Calculated properties

With DFT-r2SCAN, we obtain for tetragonal Sr2Pt4SnGeSi2 in P-4m2, no. 115 (under an applied pressure of 4 GPa) a DOS near EF (about ±0.2 eV) of 0.385 states/eV per atom.